Crystal; System; Theory; Remark; Result
amorphous SiO2 with 4.1 OH per nm²; band of the O-H stretch of OH bonded to Si (2 modes per cell) at the reacting site after the step O-H* + O-HfCl3* → (O)2HfCl2* + HCl (earlier: HfCl4 binds at O-H and loses Cl as HCl), 1.5 nm² cell; GGA-PBEsol; "not checked against measurements; one small patch, and a learned potential made the glass; the product may have lower forms; rough, from few k-points"; infrared intensity (per cell, summed over both in-plane directions) 300 km/mol
β-phase Si3N4 (0001) surface with areal densities of 6.0 NH2/nm² and 6.0 NH/nm²; "band of the rock of CH3 bonded to Si (the highest in wavenumber of 3 such; 2 modes per cell) at the reacting site after the step N-H* + SiMe3Cl → N-SiMe2Cl* + CH4, 1.5 nm² cell"; GGA-PBEsol; "not checked against measurements; the product may have lower forms; rough, from few k-points"; infrared intensity (per cell, summed over both in-plane directions) 310 km/mol
clean, 2×1-reconstructed (001) face of silicon; band of the bend of GeH bonded to three Si (2 modes per cell) at the reacting site after the step SiH3CH3(g) → SiH2CH3* + H* (at neighbouring atoms of two dimers in one row (bare Ge and bare Ge)), 2.4 nm² cell; rev-vdW-DF2; "not checked against measurements; the product may have lower forms"; infrared intensity (per cell, field normal to the surface) 0.0 km/mol